We ran LDA on zinc-blende ZnSe (space group F-43m) and found that its cell parameter a is 5.556 angstrom, its ρ is 5.590 g/cc, its mean nearest-neighbour distance is 2.406 angstrom and its shortest distance between zinc and a neighbouring atom is 2.406 angstrom. As measured, it has a = 5.67 Å (298 K) and a density of 5.27 g/cm³ (zincblende).
When orthorhombic CaCl2 (space group Pnnm) (-2.4% biaxial strain in the (010) plane) is calculated with HSE06@PBE, the calculated lowest direct bandgap is 7.105 eV. Experiment gives unstrained CaCl2 (Pnnm) a band gap of 10.5 eV (single crystal, XPS and quantum yield).